Computed values

- monoclinic HfO₂ (1̄11) surface after fluorination (18.3 × 10¹⁴ F atoms/cm²), C atom (bonded to 3 H and N; one of 2 alike) of intact adsorbed SiMe3(NMe2), coverage 0.76 per nm²: HSE06 ΔSCF on r2SCAN+rVV10 geometries (remark: its lab check passed, but had no case like this; the surface is metastable, as it has a lower form; a bond of the surface opens) C 1s binding energy (referenced to the vacuum level of the adsorbate-free surface, calibrated to one measured line) 292.79 eV